Computed values

Within SevenNet-l3i5 (machine-learned potential), HfTiSe3 (space group P21/m, monoclinic) is found to have an elastic Debye temperature of 237.2 K.